Simulation summary

Within TPSSh, Sb4S2TeSe3 [Pm] (remark: doubtful: it includes the strain energy of another functional's geometry) is found to have a mixing energy relative to Sb2STe2 and Sb2SSe2 in the R-3m structure of -3.960 meV per atom.
Within TPSSh, monoclinic Sb4S2Te3Se [#6] (remark: doubtful: it includes the strain energy of another functional's geometry) is found to have a mixing energy relative to Sb2STe2 and Sb2SSe2 in the R-3m structure of -0.042 meV per atom.